Computed values

- Sr₂CuAu [P2₁/m]: r2SCAN color coordinate L* 79, CIELAB a* (+ red, − green) -6, b* (CIELAB color) 8, chroma C* 11
- Hf₂VPt [P4/mmm]: r2SCAN color coordinate L* 78, CIELAB a* (+ red, − green) -3, b* (CIELAB color) 7, chroma C* 8
- Au5Zn2 [C2/c]: r2SCAN color coordinate L* 92, CIELAB a* (+ red, − green) -3, b* (CIELAB color) 17, chroma C* 17
- La₂YScO [P4/mmm]: r2SCAN+rVV10 color coordinate L* 82, CIELAB a* (+ red, − green) 0.00, b* (CIELAB color) 1, chroma C* 1
- Ta₆NbAl [Pm-3]: r2SCAN color coordinate L* 83, CIELAB a* (+ red, − green) 0.00, b* (CIELAB color) 6, chroma C* 6
- MgTiIrCu [F-43m]: r2SCAN color coordinate L* 76, CIELAB a* (+ red, − green) 0.00, b* (CIELAB color) 6, chroma C* 6
- La₂AsS [R-3m]: r2SCAN+rVV10 color coordinate L* 56, CIELAB a* (+ red, − green) -9, b* (CIELAB color) -6, chroma C* 11
- Ba₂AuZn₄Ge₃ [P-4m2]: r2SCAN color coordinate L* 77, CIELAB a* (+ red, − green) -2, b* (CIELAB color) -1, chroma C* 2
- La₄O₂Se₃ [C2/m]: r2SCAN color coordinate L* 42, CIELAB a* (+ red, − green) -3, b* (CIELAB color) -9, chroma C* 9
- Sn₄As₃ [R-3m]: r2SCAN+rVV10 color coordinate L* 90, CIELAB a* (+ red, − green) -1, b* (CIELAB color) -1, chroma C* 2
- BaCaLa2Te4 [P2/m]: r2SCAN+rVV10 color coordinate L* 43, CIELAB a* (+ red, − green) 3, b* (CIELAB color) -17, chroma C* 17
- Rh₃Pt₄ [Immm]: r2SCAN color coordinate L* 91, CIELAB a* (+ red, − green) 0.00, b* (CIELAB color) 3, chroma C* 3